Formula & Symmetry & Theory & Remark & Result \\
\hline
SrPbIn$_{2}$Ge$_{8}$N$_{14}$ (01$\bar{1}$3) surface & P3, #143 & r2SCAN & may be polar & surface energy 1.72 J/m² \\
NiRuSbTe$_{3}$ & P2$_{1}$, #4 & r2SCAN & - & formation energy -0.23 eV per atom \\